Computed values

| Compound | Space group | Theory | Remark | Formation energy per atom [eV/atom] |
|---|---|---|---|---|
| Sr2Ca6Si3Ge | Pm | PBEsol | - | -0.51 |
| Au3AgCaP2 | Amm2 | HSE06 | doubtful: it includes the strain energy of another functional's geometry | -0.33 |
| SnPdSc | P-62m | PET-OMAD-S (machine-learned potential) | - | -0.91 |
| orthorhombic CaGe2O5 | - | SevenNet-l3i5 (machine-learned potential) | - | -2.08 |
| Bi4HgZnRb4Cs4 | C2/m | HSE06 | - | -0.45 |
| FeGeOS | P212121 | HSE06 | doubtful: it includes the strain energy of another functional's geometry | -0.53 |
| TiTaAl4 | Cmcm | PBEsol | - | -0.35 |
| ZnAgNiLa2 | P21/m | HSE06 | doubtful: it includes the strain energy of another functional's geometry | -0.33 |